Simulation summary

Calculations on PbCdSnTe3 (P3m1) with hybrid DFT (HSE06) yield a formation enthalpy of -0.37 eV atom⁻¹.
Calculations on cubic Ta$_{3}$Te (Pm$\bar{3}$n) with DFT (r2SCAN) yield a formation enthalpy of 0.05 eV atom⁻¹.
Calculations on tetragonal GaNa$_{2}$S$_{4}$Sc (I$\bar{4}$) with DFT (LDA) yield a formation enthalpy of -1.31 eV atom⁻¹.
Calculations on orthorhombic HfO$_{8}$Ti$_{2}$Zr (Imm2) with DFT (PBEsol) yield a formation enthalpy of -3.33 eV atom⁻¹.
With r2SCAN+rVV10, we obtain for In4BAsP2Sb2 (Cm) a formation enthalpy of -0.13 eV atom⁻¹.
With hybrid DFT (HSE06), we obtain for triclinic Be$_{4}$CdSe$_{6}$Zn (P1) a formation enthalpy of -0.86 eV atom⁻¹.
With DFT (LDA), we obtain for monoclinic MgSSe$_{2}$TeZn$_{3}$ (Pm) a formation enthalpy of -0.77 eV atom⁻¹.
Calculations on rhombohedral Ge$_{4}$Se$_{4}$SnTe (R3m) with DFT (r2SCAN) (remark: doubtful: it includes the strain energy of another functional's geometry) yield a formation enthalpy of -0.17 eV atom⁻¹.